r²SCAN molecular dynamics gives the recoil ejection of I from the surface of H-terminated Si(100)-(2×1) (initially one H per dimer atom) with 3.4 H atoms per nm² replaced by I (individual trajectory of iodine recoiling perpendicularly outward from the very top of the slab, initial kinetic energy 4.355 eV, 1 I–Si bond to the surface, 0 K, 1.18 nm² cell) an I restoring force (t = 20.59 fs) of 1.86 eV/Å, an I restoring force (t = 42.59 fs) of 2.00 eV/Å, an I restoring force (t = 71.19 fs) of 1.84 eV/Å, an I restoring force (t = 106.39 fs) of 1.34 eV/Å and an I restoring force (t = 152.59 fs) of 0.43 eV/Å.